Relaxed structures from a DFT study of the ligand transfer O* + TiF4 → O-TiF3* + F*, which hands F to a top Ti atom (originally bonded to 5 O) on bare rutile TiO2(110)

They can include metastable forms and reference structures, such as a clean host or a free molecule. Learned potentials proposed many of the starting structures, and made any amorphous part.

A slab (F4H12O78Ti37), relaxed in r2SCAN+rVV10 with the first 54 atoms held:
131
Lattice="10.9719 0 0 3.3121 10.4601 0 0 0 25" pbc="T T F"
H 0.693 0.504 6
H 3.074 2.247 6
H 5.455 3.991 6
H 7.835 5.734 6
H 10.216 7.477 6
H 12.597 9.221 6
H 6.201 1.511 6.433
O 2.484 1.582 6.391
O 4.865 3.325 6.391
H 8.581 3.255 6.433
H 10.962 4.998 6.433
O 7.245 5.068 6.391
H 2.371 6.741 6.433
O 9.626 6.812 6.391
H 4.751 8.485 6.433
O 12.007 8.555 6.391
H 7.132 10.228 6.433
O 3.415 10.299 6.391
O 6.676 0.872 7.001
O 9.057 2.615 7.001
O 11.438 4.358 7.001
O 2.846 6.102 7.001
O 5.227 7.845 7.001
O 7.608 9.588 7.001
Ti 0 0 8.27
Ti 5.486 0 8.27
O 9.032 0.152 8.27
O 4.321 1.591 8.27
Ti 2.381 1.743 8.27
Ti 7.867 1.743 8.27
O 11.413 1.895 8.27
O 6.701 3.335 8.27
Ti 4.761 3.487 8.27
Ti 10.247 3.487 8.27
O 2.821 3.639 8.27
O 9.082 5.078 8.27
Ti 1.656 5.23 8.27
Ti 7.142 5.23 8.27
O 5.202 5.382 8.27
O 11.463 6.821 8.27
Ti 4.037 6.973 8.27
Ti 9.523 6.973 8.27
O 7.583 7.125 8.27
O 2.871 8.565 8.27
Ti 6.417 8.717 8.27
Ti 11.903 8.717 8.27
O 9.963 8.869 8.27
O 5.252 10.308 8.27
O 6.676 0.872 9.538
O 9.057 2.615 9.538
O 11.438 4.358 9.538
O 2.846 6.102 9.538
O 5.227 7.845 9.538
O 7.608 9.588 9.538
O 0.019 0.013 10.292
O 2.412 1.762 10.318
O 4.75 3.474 10.319
O 7.14 5.227 10.292
O 9.535 6.979 10.295
O 11.91 8.719 10.295
Ti 8.271 6.143 11.433
Ti 13.09 9.673 11.434
Ti 1.243 0.95 11.483
O 7.127 2.774 11.546
Ti 5.878 4.345 11.484
Ti 11.391 4.395 11.547
O 9.5 4.523 11.51
Ti 2.837 6.166 11.548
O 11.876 6.267 11.525
Ti 10.678 7.911 11.467
O 3.285 8.006 11.51
O 5.668 9.741 11.545
O 8.642 0.716 11.564
O 4.742 1.027 11.578
O 11.008 2.46 11.554
O 2.413 4.206 11.574
O 4.796 5.945 11.555
O 7.173 7.675 11.564
O 9.563 9.425 11.558
Ti 6.649 0.921 11.683
Ti 9.047 2.65 11.702
Ti 3.536 2.681 11.656
Ti 5.208 7.874 11.702
Ti 7.581 9.637 11.682
O 7.203 5.208 12.821
O 9.529 6.974 12.834
O 11.915 8.72 12.834
O 3.329 10.405 12.822
O 2.371 1.703 12.856
O 4.816 3.493 12.855
O 6.696 0.887 13.538
O 11.351 4.404 13.481
O 2.84 6.205 13.481
O 7.597 9.582 13.538
O 9.052 2.678 13.552
O 5.178 7.877 13.552
O 2.817 3.657 14.588
Ti 7.168 5.213 14.607
Ti 12.573 5.315 14.551
Ti 9.503 7.002 14.624
Ti 11.895 8.752 14.624
Ti 3.335 10.436 14.607
Ti 2.344 1.801 14.844
O 11.359 1.839 14.806
Ti 4.736 3.54 14.846
O 5.283 5.425 14.805
O 9.065 0.124 14.94
O 4.287 1.649 14.924
O 11.447 6.855 14.914
O 7.611 7.095 14.939
Ti 5.466 0.04 15.007
Ti 7.856 1.743 15.016
O 6.688 3.396 14.979
Ti 10.235 3.474 15.026
O 9.104 5.14 15.003
Ti 4.066 6.987 15.026
O 2.818 8.57 15.003
Ti 6.431 8.739 15.016
O 9.997 8.836 14.967
O 5.21 10.349 14.98
O 11.678 4.277 16.024
O 2.863 5.854 16.028
O 6.674 0.888 16.076
O 9.091 2.622 16.09
O 5.222 7.822 16.09
O 7.605 9.604 16.076
F 2.199 2.3 16.677
F 4.306 3.834 16.673
Ti 2.295 4.371 17.198
F 12.384 5.56 18.152
F 2.842 3.647 18.708

A slab (F4H12O78Ti37), relaxed in r2SCAN+rVV10 with the first 54 atoms held:
131
Lattice="10.9719 0 0 3.3121 10.4601 0 0 0 25" pbc="T T F"
H 0.693 0.504 6
H 3.074 2.247 6
H 5.455 3.991 6
H 7.835 5.734 6
H 10.216 7.477 6
H 12.597 9.221 6
H 6.201 1.511 6.433
O 2.484 1.582 6.391
O 4.865 3.325 6.391
H 8.581 3.255 6.433
H 10.962 4.998 6.433
O 7.245 5.068 6.391
H 2.371 6.741 6.433
O 9.626 6.812 6.391
H 4.751 8.485 6.433
O 12.007 8.555 6.391
H 7.132 10.228 6.433
O 3.415 10.299 6.391
O 6.676 0.872 7.001
O 9.057 2.615 7.001
O 11.438 4.358 7.001
O 2.846 6.102 7.001
O 5.227 7.845 7.001
O 7.608 9.588 7.001
Ti 0 0 8.27
Ti 5.486 0 8.27
O 9.032 0.152 8.27
O 4.321 1.591 8.27
Ti 2.381 1.743 8.27
Ti 7.867 1.743 8.27
O 11.413 1.895 8.27
O 6.701 3.335 8.27
Ti 4.761 3.487 8.27
Ti 10.247 3.487 8.27
O 2.821 3.639 8.27
O 9.082 5.078 8.27
Ti 1.656 5.23 8.27
Ti 7.142 5.23 8.27
O 5.202 5.382 8.27
O 11.463 6.821 8.27
Ti 4.037 6.973 8.27
Ti 9.523 6.973 8.27
O 7.583 7.125 8.27
O 2.871 8.565 8.27
Ti 6.417 8.717 8.27
Ti 11.903 8.717 8.27
O 9.963 8.869 8.27
O 5.252 10.308 8.27
O 6.676 0.872 9.538
O 9.057 2.615 9.538
O 11.438 4.358 9.538
O 2.846 6.102 9.538
O 5.227 7.845 9.538
O 7.608 9.588 9.538
O 0.033 0.005 10.3
O 2.402 1.73 10.318
O 4.763 3.468 10.301
O 7.159 5.229 10.294
O 9.535 6.974 10.304
O 11.915 8.712 10.294
Ti 5.987 4.272 11.421
Ti 13.184 9.541 11.42
O 8.643 0.705 11.548
O 7.126 2.77 11.534
O 9.496 4.519 11.532
O 4.803 5.927 11.548
Ti 8.385 6.036 11.466
O 11.88 6.265 11.532
Ti 10.778 7.788 11.466
O 3.292 7.997 11.534
Ti 1.292 0.844 11.552
O 4.749 1.025 11.568
O 11.01 2.444 11.554
Ti 3.584 2.523 11.551
Ti 9.101 2.554 11.61
O 2.43 4.196 11.554
Ti 2.903 6.049 11.612
O 7.187 7.672 11.559
O 9.572 9.419 11.559
O 5.672 9.736 11.567
Ti 6.713 0.823 11.684
Ti 11.474 4.32 11.671
Ti 5.273 7.803 11.683
Ti 7.655 9.537 11.683
O 4.814 3.477 12.824
O 7.158 5.223 12.835
O 9.538 6.967 12.842
O 11.918 8.708 12.836
O 3.319 10.417 12.824
O 2.396 1.736 12.864
O 6.704 0.872 13.535
O 9.054 2.638 13.507
O 11.423 4.39 13.502
O 2.835 6.119 13.508
O 5.229 7.826 13.535
O 7.629 9.571 13.536
Ti 4.776 3.478 14.615
Ti 7.146 5.229 14.625
Ti 9.535 6.969 14.638
Ti 11.916 8.721 14.625
Ti 3.328 10.453 14.616
O 11.383 1.844 14.793
O 2.892 3.66 14.792
O 9.064 0.104 14.942
O 4.311 1.639 14.944
Ti 2.37 1.772 14.912
Ti 10.171 3.437 14.871
Ti 1.737 5.295 14.875
O 5.249 5.345 14.942
O 5.221 10.34 14.944
Ti 7.846 1.723 15.012
O 6.702 3.377 14.96
O 9.086 5.113 14.964
O 11.44 6.837 14.965
Ti 4.074 6.996 15.012
O 7.627 7.081 14.964
O 2.843 8.585 14.96
Ti 6.438 8.722 15.012
O 10.005 8.822 14.964
Ti 8.8 10.45 15.012
O 9.099 2.614 16.041
O 2.847 6.07 16.041
O 6.681 0.868 16.082
O 11.548 4.217 16.093
O 5.241 7.848 16.082
O 7.612 9.595 16.08
F 2.153 2.07 16.738
Ti 11.963 3.627 17.824
F 11.148 2.183 18.404
F 2.601 3.981 18.429
F 11.042 4.856 18.676

A slab (F4H12O78Ti37), relaxed in r2SCAN+rVV10 with the first 54 atoms held:
131
Lattice="10.9719 0 0 3.3121 10.4601 0 0 0 25" pbc="T T F"
H 0.693 0.504 6
H 3.074 2.247 6
H 5.455 3.991 6
H 7.835 5.734 6
H 10.216 7.477 6
H 12.597 9.221 6
H 6.201 1.511 6.433
O 2.484 1.582 6.391
O 4.865 3.325 6.391
H 8.581 3.255 6.433
H 10.962 4.998 6.433
O 7.245 5.068 6.391
H 2.371 6.741 6.433
O 9.626 6.812 6.391
H 4.751 8.485 6.433
O 12.007 8.555 6.391
H 7.132 10.228 6.433
O 3.415 10.299 6.391
O 6.676 0.872 7.001
O 9.057 2.615 7.001
O 11.438 4.358 7.001
O 2.846 6.102 7.001
O 5.227 7.845 7.001
O 7.608 9.588 7.001
Ti 0 0 8.27
Ti 5.486 0 8.27
O 9.032 0.152 8.27
O 4.321 1.591 8.27
Ti 2.381 1.743 8.27
Ti 7.867 1.743 8.27
O 11.413 1.895 8.27
O 6.701 3.335 8.27
Ti 4.761 3.487 8.27
Ti 10.247 3.487 8.27
O 2.821 3.639 8.27
O 9.082 5.078 8.27
Ti 1.656 5.23 8.27
Ti 7.142 5.23 8.27
O 5.202 5.382 8.27
O 11.463 6.821 8.27
Ti 4.037 6.973 8.27
Ti 9.523 6.973 8.27
O 7.583 7.125 8.27
O 2.871 8.565 8.27
Ti 6.417 8.717 8.27
Ti 11.903 8.717 8.27
O 9.963 8.869 8.27
O 5.252 10.308 8.27
O 6.676 0.872 9.538
O 9.057 2.615 9.538
O 11.438 4.358 9.538
O 2.846 6.102 9.538
O 5.227 7.845 9.538
O 7.608 9.588 9.538
O 0.03 0.006 10.292
O 2.395 1.741 10.313
O 4.763 3.471 10.293
O 7.17 5.228 10.294
O 9.542 6.964 10.313
O 11.913 8.701 10.294
Ti 5.921 4.357 11.398
Ti 13.12 9.633 11.397
O 8.631 0.702 11.536
O 7.115 2.766 11.54
O 4.809 5.939 11.537
Ti 8.34 6.118 11.495
O 7.188 7.671 11.545
Ti 10.716 7.852 11.494
O 3.3 8.007 11.54
O 9.573 9.418 11.545
O 5.67 9.734 11.55
Ti 1.255 0.93 11.579
Ti 6.674 0.899 11.568
O 4.753 1.027 11.55
O 11.004 2.449 11.564
Ti 3.51 2.588 11.575
O 2.429 4.204 11.564
O 9.498 4.517 11.568
O 11.883 6.265 11.568
Ti 5.211 7.862 11.567
Ti 9.067 2.622 11.688
Ti 11.437 4.367 11.682
Ti 2.847 6.103 11.689
Ti 7.619 9.587 11.678
O 2.394 1.74 12.846
O 4.794 3.491 12.826
O 7.146 5.214 12.825
O 11.931 8.718 12.826
O 3.312 10.441 12.825
O 9.536 6.968 12.87
O 6.69 0.87 13.508
O 9.049 2.604 13.538
O 11.445 4.36 13.534
O 2.87 6.113 13.538
O 5.236 7.84 13.508
O 7.62 9.582 13.525
Ti 0.019 0 14.613
Ti 4.771 3.477 14.613
Ti 7.142 5.226 14.609
Ti 11.922 8.724 14.608
Ti 9.549 6.95 14.715
Ti 5.604 0.091 14.818
Ti 6.306 8.644 14.817
O 9.081 0.115 14.946
O 4.335 1.607 14.917
O 11.424 1.836 14.922
O 2.887 3.619 14.922
O 9.054 5.104 14.94
O 5.235 5.334 14.946
O 11.458 6.864 14.94
O 7.588 7.088 14.901
O 10.01 8.861 14.901
O 5.244 10.308 14.917
Ti 7.917 1.774 15.021
O 6.688 3.366 14.957
Ti 10.274 3.486 15.006
Ti 1.662 5.214 15.006
Ti 4.006 6.944 15.022
O 2.858 8.596 14.957
Ti 2.394 1.742 15.126
O 6.682 0.847 16.035
O 5.261 7.842 16.036
O 9.082 2.621 16.092
O 11.458 4.343 16.077
O 2.845 6.089 16.093
O 7.678 9.504 16.167
F 2.406 1.721 16.882
F 9.363 7.205 16.898
Ti 8.34 8.601 17.537
F 7.059 7.934 18.515
F 9.363 9.622 18.514

A slab (F4H12O78Ti37), relaxed in r2SCAN+rVV10 with the first 54 atoms held:
131
Lattice="10.9719 0 0 3.3121 10.4601 0 0 0 25" pbc="T T F"
H 0.693 0.504 6
H 3.074 2.247 6
H 5.455 3.991 6
H 7.835 5.734 6
H 10.216 7.477 6
H 12.597 9.221 6
H 6.201 1.511 6.433
O 2.484 1.582 6.391
O 4.865 3.325 6.391
H 8.581 3.255 6.433
H 10.962 4.998 6.433
O 7.245 5.068 6.391
H 2.371 6.741 6.433
O 9.626 6.812 6.391
H 4.751 8.485 6.433
O 12.007 8.555 6.391
H 7.132 10.228 6.433
O 3.415 10.299 6.391
O 6.676 0.872 7.001
O 9.057 2.615 7.001
O 11.438 4.358 7.001
O 2.846 6.102 7.001
O 5.227 7.845 7.001
O 7.608 9.588 7.001
Ti 0 0 8.27
Ti 5.486 0 8.27
O 9.032 0.152 8.27
O 4.321 1.591 8.27
Ti 2.381 1.743 8.27
Ti 7.867 1.743 8.27
O 11.413 1.895 8.27
O 6.701 3.335 8.27
Ti 4.761 3.487 8.27
Ti 10.247 3.487 8.27
O 2.821 3.639 8.27
O 9.082 5.078 8.27
Ti 1.656 5.23 8.27
Ti 7.142 5.23 8.27
O 5.202 5.382 8.27
O 11.463 6.821 8.27
Ti 4.037 6.973 8.27
Ti 9.523 6.973 8.27
O 7.583 7.125 8.27
O 2.871 8.565 8.27
Ti 6.417 8.717 8.27
Ti 11.903 8.717 8.27
O 9.963 8.869 8.27
O 5.252 10.308 8.27
O 6.676 0.872 9.538
O 9.057 2.615 9.538
O 11.438 4.358 9.538
O 2.846 6.102 9.538
O 5.227 7.845 9.538
O 7.608 9.588 9.538
O 2.405 1.727 10.319
O 4.772 3.455 10.301
O 7.171 5.212 10.294
O 9.552 6.95 10.304
O 11.928 8.695 10.294
O 3.355 10.452 10.3
Ti 5.993 4.263 11.422
Ti 13.191 9.534 11.421
O 8.64 0.694 11.521
O 4.814 5.927 11.521
Ti 8.397 6.02 11.467
O 7.193 7.66 11.518
Ti 10.789 7.773 11.467
O 9.581 9.409 11.519
Ti 1.301 0.831 11.552
Ti 6.737 0.803 11.612
O 4.756 1.021 11.57
O 11.017 2.441 11.552
Ti 3.596 2.51 11.551
O 7.123 2.76 11.561
O 2.431 4.188 11.552
O 9.504 4.506 11.569
O 11.89 6.254 11.569
Ti 5.287 7.776 11.61
O 3.302 7.996 11.56
O 5.674 9.727 11.57
Ti 9.111 2.553 11.682
Ti 11.494 4.294 11.683
Ti 2.901 6.041 11.683
Ti 7.662 9.526 11.67
O 10.945 0.004 12.822
O 4.779 3.524 12.822
O 7.156 5.227 12.835
O 9.536 6.969 12.84
O 11.915 8.712 12.835
O 2.402 1.729 12.865
O 6.728 0.805 13.51
O 9.079 2.57 13.534
O 11.464 4.333 13.533
O 2.893 6.074 13.534
O 5.285 7.783 13.509
O 7.67 9.515 13.504
Ti 4.781 3.472 14.613
Ti 7.167 5.202 14.624
Ti 9.545 6.955 14.637
Ti 11.935 8.695 14.625
Ti 3.334 10.445 14.614
O 4.393 1.616 14.782
O 5.219 10.256 14.782
Ti 5.597 0.024 14.877
Ti 2.43 1.69 14.907
O 6.709 3.353 14.926
O 9.081 5.097 14.949
O 11.458 6.837 14.949
O 2.863 8.571 14.927
Ti 6.373 8.625 14.872
O 9.072 0.08 14.975
Ti 7.925 1.737 15.011
O 11.463 1.819 14.954
Ti 10.284 3.469 15.011
O 2.891 3.576 14.954
Ti 1.673 5.2 15.011
O 5.271 5.331 14.974
Ti 4.037 6.926 15.011
O 7.644 7.08 14.976
O 9.999 8.805 14.977
O 6.67 0.851 16.042
O 5.261 7.853 16.041
O 9.087 2.597 16.081
O 11.469 4.328 16.079
O 2.866 6.076 16.081
O 7.532 9.702 16.092
F 2.657 1.382 16.733
Ti 7.091 10.274 17.825
F 4.603 1.237 18.439
F 5.469 9.934 18.408
F 7.983 9.02 18.672

A slab (F4H12O78Ti37), relaxed in r2SCAN+rVV10 with the first 54 atoms held:
131
Lattice="10.9719 0 0 3.3121 10.4601 0 0 0 25" pbc="T T F"
H 0.693 0.504 6
H 3.074 2.247 6
H 5.455 3.991 6
H 7.835 5.734 6
H 10.216 7.477 6
H 12.597 9.221 6
H 6.201 1.511 6.433
O 2.484 1.582 6.391
O 4.865 3.325 6.391
H 8.581 3.255 6.433
H 10.962 4.998 6.433
O 7.245 5.068 6.391
H 2.371 6.741 6.433
O 9.626 6.812 6.391
H 4.751 8.485 6.433
O 12.007 8.555 6.391
H 7.132 10.228 6.433
O 3.415 10.299 6.391
O 6.676 0.872 7.001
O 9.057 2.615 7.001
O 11.438 4.358 7.001
O 2.846 6.102 7.001
O 5.227 7.845 7.001
O 7.608 9.588 7.001
Ti 0 0 8.27
Ti 5.486 0 8.27
O 9.032 0.152 8.27
O 4.321 1.591 8.27
Ti 2.381 1.743 8.27
Ti 7.867 1.743 8.27
O 11.413 1.895 8.27
O 6.701 3.335 8.27
Ti 4.761 3.487 8.27
Ti 10.247 3.487 8.27
O 2.821 3.639 8.27
O 9.082 5.078 8.27
Ti 1.656 5.23 8.27
Ti 7.142 5.23 8.27
O 5.202 5.382 8.27
O 11.463 6.821 8.27
Ti 4.037 6.973 8.27
Ti 9.523 6.973 8.27
O 7.583 7.125 8.27
O 2.871 8.565 8.27
Ti 6.417 8.717 8.27
Ti 11.903 8.717 8.27
O 9.963 8.869 8.27
O 5.252 10.308 8.27
O 6.676 0.872 9.538
O 9.057 2.615 9.538
O 11.438 4.358 9.538
O 2.846 6.102 9.538
O 5.227 7.845 9.538
O 7.608 9.588 9.538
O 0.032 0.003 10.292
O 2.398 1.737 10.313
O 4.765 3.469 10.293
O 7.171 5.226 10.294
O 9.542 6.963 10.313
O 11.914 8.699 10.294
Ti 5.947 4.321 11.397
Ti 13.146 9.598 11.397
O 8.632 0.698 11.536
O 7.117 2.763 11.54
O 4.812 5.936 11.537
Ti 8.364 6.085 11.496
O 7.188 7.669 11.544
Ti 10.738 7.82 11.495
O 3.302 8.003 11.54
O 9.575 9.418 11.545
Ti 1.274 0.903 11.578
Ti 6.692 0.863 11.567
O 4.755 1.024 11.551
O 11.006 2.446 11.563
Ti 3.53 2.561 11.577
O 2.43 4.2 11.563
O 9.498 4.515 11.567
O 11.884 6.262 11.567
Ti 5.238 7.832 11.566
O 5.672 9.731 11.551
Ti 9.077 2.597 11.689
Ti 11.455 4.342 11.682
Ti 2.867 6.085 11.689
Ti 7.628 9.571 11.678
O 2.397 1.736 12.847
O 4.795 3.49 12.826
O 7.147 5.215 12.827
O 11.931 8.717 12.825
O 3.312 10.44 12.825
O 9.537 6.968 12.869
O 6.693 0.867 13.51
O 9.053 2.599 13.537
O 11.447 4.355 13.533
O 2.873 6.108 13.537
O 5.239 7.835 13.509
O 7.623 9.578 13.525
Ti 4.773 3.473 14.613
Ti 7.143 5.224 14.61
Ti 11.922 8.722 14.608
Ti 3.333 10.455 14.613
Ti 9.549 6.95 14.716
Ti 5.602 0.091 14.818
Ti 6.307 8.644 14.817
O 9.083 0.112 14.948
O 4.337 1.605 14.917
O 11.425 1.833 14.922
O 2.889 3.617 14.922
O 9.057 5.103 14.94
O 5.237 5.331 14.948
O 11.46 6.862 14.939
O 7.591 7.086 14.906
O 10.012 8.859 14.9
O 5.246 10.306 14.917
Ti 7.918 1.768 15.022
O 6.69 3.364 14.956
Ti 10.273 3.485 15.006
Ti 1.662 5.213 15.006
Ti 4.009 6.942 15.022
O 2.859 8.593 14.954
Ti 2.39 1.744 15.124
O 6.683 0.845 16.037
O 5.26 7.84 16.035
O 9.083 2.618 16.092
O 11.46 4.341 16.076
O 2.847 6.086 16.091
O 7.679 9.501 16.168
F 2.406 1.721 16.88
F 9.373 7.203 16.896
Ti 8.338 8.592 17.535
F 7.06 7.901 18.5
F 9.351 9.611 18.524

A slab (F4H12O78Ti37), relaxed in r2SCAN+rVV10 with the first 54 atoms held:
131
Lattice="10.9719 0 0 3.3121 10.4601 0 0 0 25" pbc="T T F"
H 0.693 0.504 6
H 3.074 2.247 6
H 5.455 3.991 6
H 7.835 5.734 6
H 10.216 7.477 6
H 12.597 9.221 6
H 6.201 1.511 6.433
O 2.484 1.582 6.391
O 4.865 3.325 6.391
H 8.581 3.255 6.433
H 10.962 4.998 6.433
O 7.245 5.068 6.391
H 2.371 6.741 6.433
O 9.626 6.812 6.391
H 4.751 8.485 6.433
O 12.007 8.555 6.391
H 7.132 10.228 6.433
O 3.415 10.299 6.391
O 6.676 0.872 7.001
O 9.057 2.615 7.001
O 11.438 4.358 7.001
O 2.846 6.102 7.001
O 5.227 7.845 7.001
O 7.608 9.588 7.001
Ti 0 0 8.27
Ti 5.486 0 8.27
O 9.032 0.152 8.27
O 4.321 1.591 8.27
Ti 2.381 1.743 8.27
Ti 7.867 1.743 8.27
O 11.413 1.895 8.27
O 6.701 3.335 8.27
Ti 4.761 3.487 8.27
Ti 10.247 3.487 8.27
O 2.821 3.639 8.27
O 9.082 5.078 8.27
Ti 1.656 5.23 8.27
Ti 7.142 5.23 8.27
O 5.202 5.382 8.27
O 11.463 6.821 8.27
Ti 4.037 6.973 8.27
Ti 9.523 6.973 8.27
O 7.583 7.125 8.27
O 2.871 8.565 8.27
Ti 6.417 8.717 8.27
Ti 11.903 8.717 8.27
O 9.963 8.869 8.27
O 5.252 10.308 8.27
O 6.676 0.872 9.538
O 9.057 2.615 9.538
O 11.438 4.358 9.538
O 2.846 6.102 9.538
O 5.227 7.845 9.538
O 7.608 9.588 9.538
O 2.421 1.749 10.299
O 4.77 3.484 10.32
O 7.135 5.205 10.304
O 9.536 6.965 10.298
O 11.921 8.704 10.29
O 3.34 10.454 10.279
Ti 8.337 6.034 11.446
Ti 13.176 9.593 11.409
O 8.642 0.702 11.522
Ti 1.295 0.934 11.54
Ti 6.702 0.872 11.538
O 7.119 2.765 11.545
Ti 5.891 4.297 11.482
O 7.188 7.678 11.53
Ti 10.752 7.815 11.46
Ti 7.609 9.541 11.518
O 5.689 9.731 11.531
O 4.76 1.01 11.562
O 11.001 2.451 11.551
O 2.425 4.206 11.569
O 9.492 4.516 11.556
O 4.811 5.948 11.591
O 11.885 6.265 11.562
O 3.305 8.001 11.568
O 9.569 9.411 11.553
Ti 3.547 2.548 11.676
Ti 9.078 2.591 11.659
Ti 11.473 4.341 11.675
Ti 2.879 6.077 11.688
Ti 5.242 7.847 11.728
O 2.383 1.721 12.806
O 7.142 5.271 12.843
O 9.53 6.96 12.83
O 11.936 8.705 12.82
O 3.345 10.421 12.816
O 4.771 3.473 12.92
O 6.745 0.881 13.467
O 9.044 2.601 13.526
O 11.451 4.374 13.525
O 7.566 9.527 13.495
O 2.878 6.089 13.559
O 5.281 7.913 13.595
Ti 8.867 10.342 14.48
Ti 0.039 0.007 14.602
Ti 7.095 5.259 14.628
Ti 9.531 6.954 14.616
Ti 11.973 8.689 14.601
O 11.379 1.871 14.814
Ti 4.789 3.331 14.816
O 10.01 8.852 14.841
O 9.076 0.114 14.949
O 4.34 1.536 14.91
O 6.734 3.377 14.872
O 9.041 5.128 14.928
O 2.876 8.597 14.936
Ti 7.966 1.777 14.966
Ti 10.256 3.553 14.976
Ti 1.698 5.225 15.012
O 5.243 5.348 15.002
Ti 4.07 6.934 15.044
O 11.441 6.881 14.97
O 7.638 7.139 15.003
O 2.846 3.555 15.124
Ti 6.4 8.753 15.082
O 5.184 10.383 15.167
Ti 2.138 1.839 15.632
O 6.607 0.86 16.024
O 11.393 4.441 16.045
O 9.064 2.626 16.063
O 2.851 6.128 16.096
O 5.275 7.86 16.124
O 7.789 9.755 16.072
F 5.054 2.879 16.87
Ti 5.04 0.925 16.984
F 1.217 2.262 17.082
F 3.181 1.161 17.211
F 5.497 0.522 18.622
